Computed values

Crystal & Case & Method & net spin magnetization summed over all Ca sites [electrons] & net spin magnetization summed over all Ga sites [electrons] & net spin magnetization summed over all Hf sites [electrons] & net spin magnetization summed over all O sites [electrons] \\
\hline
beta-gallium oxide & Ca_Ga–Hf_Ga center, charge +1, spin 1/2, on the Ga site with 6 O at a mean 2.00 Å and the Ga site with 6 O at a mean 2.00 Å, about C1 symmetry & DD-PBE0 on HSE06 geometries & 0.00 & -0.01 & 0.00 & 1.01 \\